Compound	System	Functional	Remark	Net s spin on the atom (in its PAW sphere) [electrons]	Net p spin on the atom (in its PAW sphere) [electrons]	Net d spin on the atom (in its PAW sphere) [electrons]
amorphous InGaZnO4 quenched at 270 K/ps	In atom (neighbours O at 2.11, 2.20, 2.22 and 2.49 Å; nearest metal Zn at 2.80 Å; 3.05 Å from the defect) with the most spin in its sphere at an O vacancy holding one H (charge 0; as H on metal; the missing O was bonded to 2 In and 2 Zn; nearest metals Zn at 1.7 Å, Zn at 1.7 Å, In at 2.7 Å, Ga at 3.0 Å and In at 3.2 Å)	LAK on r²SCAN geometries	a learned potential made the glass; the structure isn't a minimum in HSE06; it may ionize in a larger cell; this form is never the stable one in HSE06	0.192	0.085	-0.004